Simulation summary

At the rev-vdW-DF2 level, the band of the antisymmetric C-H stretch of CH3 bonded to O (2 modes per cell) at the reacting site after the step O-H* + SiMe3(OMe) → O-SiMe2(OMe)* + CH4 on amorphous SiO$_{2}$ with 4.1 OH/nm² (cell area 1.5 nm²) (remark: such values missed their lab check in r2SCAN+rVV10; one small patch, and a learned potential made the glass; the product may have lower forms) shows a mean harmonic wavenumber weighted by IR intensity of 3016 cm⁻¹.